DFT results

With hybrid DFT (HSE06), we obtain for wurtzite ZnO:Ce with 4.17% cation-site substitution and 4.17% of cation sites vacant for charge compensation (stress-free, one quasi-random Zn44Ce2O48 cell) (remark: not checked against measurements) an electromechanical coupling coefficient k_t² of 4.0 %. Calculations on wurtzite GaN with 8.33% Mg and 8.33% Si on the cation sublattice ((0001) film at +2% biaxial strain, one quasi-random Ga40Mg4Si4N48 cell) with r2SCAN+rVV10 (remark: not checked against measurements) yield an electromechanical coupling coefficient k_t² of 3.5 %. With DFT (PBEsol), we obtain for wurtzite Zn₀.₆₇Mg₀.₃₃O:In with 4.17% cation-site substitution and 2.08% of cation sites vacant for charge compensation (stress-free, one quasi-random Zn29Mg16In2O48 cell) (remark: not checked against measurements; functionals disagree widely) an electromechanical coupling coefficient k_t² of 18.9 %. With r2SCAN+rVV10, we obtain for wurtzite GaN with 25% Sr and 25% Si on the cation sublattice (stress-free, one quasi-random Ga24Sr12Si12N48 cell) (remark: not checked against measurements; functionals disagree widely) an electromechanical coupling coefficient k_t² of 0.4 %.